We ran r2SCAN ΔSCF on the Y–Ti complex (Y$_\text{Hf}$–Ti$_\text{Hf}$) in monoclinic hafnia (P2$_1$/c) (charge -1, atom: O with 1 Ti at 1.82 Å, 1 Hf at 2.15 Å and 1 Y at 2.24 Å, 1.8 Å from the defect) (remark: such values missed their lab check) and found that its O 1s XPS chemical shift vs. the equivalent site in the defect-free crystal is -0.20 eV, its O 1s BE shift referenced to the mean over O sites in the pristine host is -0.44 eV, its initial-state O 1s binding-energy shift with respect to the corresponding site in the pristine crystal is 0.10 eV and its screening contribution to the O 1s binding-energy shift with respect to the corresponding site in the pristine crystal is -0.30 eV.

When an O atom (bonded to 2 Si at 1.60 to 1.61 Å with an angle of 155°; 5.3 Å from the defect's centre; 6.1 Å into the amorphous SiO2 from the other interface) at an O vacancy (charge +1; spin moment 1 μB; 4.6 Å into the amorphous SiO2 from the interface) in a stack of SiO2 on 4H-SiC(1-100) is calculated with HSE06 ΔSCF (remark: atoms' shifts narrowly missed their lab check; one small model of the interface; the mean of any spin-split line; atoms move off their sites), the O 1s core-level shift relative to the same atom in the defect-free structure is 0.15 eV.